Compound  Space group  System  Method  Nearest-neighbour Ir–P distance, charge state +2 [Å]  Ir dopant offset from the lattice site at q = +2 [Å]  Nearest-neighbour Ir–P distance, charge state +1 [Å]  Ir dopant offset from the lattice site at q = +1 [Å]  Nearest-neighbour Ir–P distance, charge state 0 [Å]  Ir dopant offset from the lattice site at q = 0 [Å]
ordered Ga0.75Al0.25P  P-43m, no. 215  Ir substituting for Al (Ir_Al), ordered alloy  DD-RSH-CAM  2.25  0.01  2.27  0.10  2.27  0.25